First-principles data

Task: estimate the DFT (PBEsol) result for Hg2Cd3Se5 (space group R3m, rhombohedral) (at the lattice parameters of Hg2Zn3Se5).
Answer: calculated band gap 0.00 eV

Task: estimate the DFT (r2SCAN) result for CeAu2Sn2 (space group I4/mmm, tetragonal).
Answer: volume 24.5 Å³/atom